Computed values

monoclinic (P21/c) Hf0.5Zr0.5O2 with Si on 6.25% of the cation sites and uncompensated vacancies on 3.12% of the O sites, stress-free, one quasi-random Hf15Zr15Si2O62 cell by r2SCAN+rVV10 => effective CN of O 3.1, average bond length l<sub>av</sub> of O 2.090 Å
monoclinic (P21/c) Hf0.5Zr0.5O2 with Ti on 6.25% of the cation sites, clamped to the polar phase's (001) plane at -3% biaxial strain, in its own lowest orientation, one quasi-random Hf15Zr15Ti2O64 cell by r2SCAN+rVV10 => effective CN of O 3.3, average bond length l<sub>av</sub> of O 2.096 Å
P42/nmc-phase HfO<sub>2</sub> with 6.25% Gd and 3.12% Ti cation substitution, compensated by vacancies on 1.56% of the O sites, zero external stress, random alloy modelled by one Hf<sub>29</sub>Gd<sub>2</sub>TiO<sub>63</sub> SQS by r2SCAN+rVV10 => effective CN of O 3.3, average bond length l<sub>av</sub> of O 2.136 Å
Si/Sn co-substituted HfO<sub>2</sub> (monoclinic, P21/c) with cation fractions of 3.12% and 3.12%, respectively, zero external stress, random alloy modelled by one Hf<sub>30</sub>SiSnO<sub>64</sub> SQS by r2SCAN+rVV10 => effective CN of O 3.3, average bond length l<sub>av</sub> of O 2.102 Å
Sr/W co-substituted ZrO<sub>2</sub> (monoclinic, P21/c) with cation fractions of 3.12% and 3.12%, respectively, zero external stress, random alloy modelled by one Zr<sub>30</sub>SrWO<sub>64</sub> SQS by r2SCAN+rVV10 => effective CN of O 3.3, average bond length l<sub>av</sub> of O 2.136 Å
polar o-ZrO<sub>2</sub> co-doped on the cation sublattice with Y (6.25%) and Nb (6.25%), epitaxial constraint: polar phase (001), biaxial strain 0%, orientation of lowest energy for this phase, 1 SQS, Zr<sub>28</sub>Y<sub>2</sub>Nb<sub>2</sub>O<sub>64</sub> by r2SCAN+rVV10 => effective CN of O 3.3, average bond length l<sub>av</sub> of O 2.141 Å
antipolar orthorhombic (Pbca) ZrO2 with Lu on 6.25% of the cation sites and Nb on 6.25% of the cation sites, stress-free, one quasi-random Zr28Lu2Nb2O64 cell by r2SCAN+rVV10 => effective CN of O 3.4, average bond length l<sub>av</sub> of O 2.142 Å
polar orthorhombic (Pca21) Hf<sub>0.5</sub>Zr<sub>0.5</sub>O<sub>2</sub> with Gd on 6.25% of the cation sites and compensating vacancies on 1.56% of the O sites, epitaxial constraint: polar phase (001), biaxial strain +3%, orientation of lowest energy for this phase, 1 SQS, Hf<sub>15</sub>Zr<sub>15</sub>Gd<sub>2</sub>O<sub>63</sub> by r2SCAN+rVV10 => effective CN of O 3.2, average bond length l<sub>av</sub> of O 2.149 Å
monoclinic (P21/c) ZrO2 with La on 6.25% of the cation sites and Mo on 3.12% of the cation sites, stress-free, one quasi-random Zr29La2MoO64 cell by r2SCAN+rVV10 => effective CN of O 3.3, average bond length l<sub>av</sub> of O 2.140 Å
yttrium-doped tetragonal Hf<sub>0.5</sub>Zr<sub>0.5</sub>O<sub>2</sub> (space group P42/nmc) with Y on 18.8% of its cation sites and compensating vacancies on 4.69% of its O sites, zero external stress, random alloy modelled by one Hf<sub>13</sub>Zr<sub>13</sub>Y<sub>6</sub>O<sub>61</sub> SQS by r2SCAN+rVV10 (remark: the tetragonal cell is distorted, and is tetragonal only on average; nearer to cubic than to tetragonal) => effective CN of O 3.5, average bond length l<sub>av</sub> of O 2.169 Å
Ce:Hf<sub>0.5</sub>Zr<sub>0.5</sub>O<sub>2</sub> in the antipolar Pbca phase, 6.25 cation% Ce, epitaxial constraint: polar phase (111), biaxial strain 0%, orientation of lowest energy for this phase, 1 SQS, Hf<sub>15</sub>Zr<sub>15</sub>Ce<sub>2</sub>O<sub>64</sub> by r2SCAN+rVV10 => effective CN of O 3.4, average bond length l<sub>av</sub> of O 2.149 Å
Ge:Hf<sub>0.5</sub>Zr<sub>0.5</sub>O<sub>2</sub> in the antipolar Pbca phase, 6.25 cation% Ge, epitaxial constraint: polar phase (001), biaxial strain 0%, orientation of lowest energy for this phase, 1 SQS, Hf<sub>15</sub>Zr<sub>15</sub>Ge<sub>2</sub>O<sub>64</sub> by r2SCAN+rVV10 => effective CN of O 3.4, average bond length l<sub>av</sub> of O 2.124 Å
non-polar Pbcn-phase Hf<sub>0.5</sub>Zr<sub>0.5</sub>O<sub>2</sub>:Ge (3.12% cation-site substitution) with uncompensated vacancies on 1.56% of the O sites, zero external stress, random alloy modelled by one Zr<sub>16</sub>Hf<sub>15</sub>GeO<sub>63</sub> SQS by r2SCAN+rVV10 => effective CN of O 2.9, average bond length l<sub>av</sub> of O 2.085 Å
Zn<sub>0.67</sub>Mg<sub>0.33</sub>O in the NaCl (B1) structure containing 16.7% beryllium on the metal sites, zero external stress, random alloy modelled by one Zn<sub>24</sub>Mg<sub>16</sub>Be<sub>8</sub>O<sub>48</sub> SQS by r2SCAN+rVV10 => effective CN of O 3.8, average bond length l<sub>av</sub> of O 1.901 Å
dual cation-doped m-HfO<sub>2</sub> (P21/c) with Al on 12.5% and Ge on 6.25% of cation sites and charge-compensating vacancies on 3.12% of O sites, zero external stress, random alloy modelled by one Hf<sub>26</sub>Al<sub>4</sub>Ge<sub>2</sub>O<sub>62</sub> SQS by r2SCAN+rVV10 => effective CN of O 3.1, average bond length l<sub>av</sub> of O 2.054 Å
Hf<sub>0.5</sub>Zr<sub>0.5</sub>O<sub>2</sub>:Ge (Pca2₁, Ge on 6.25% of cation sites), zero external stress, random alloy modelled by one Hf<sub>15</sub>Zr<sub>15</sub>Ge<sub>2</sub>O<sub>64</sub> SQS by r2SCAN+rVV10 => effective CN of O 3.2, average bond length l<sub>av</sub> of O 2.110 Å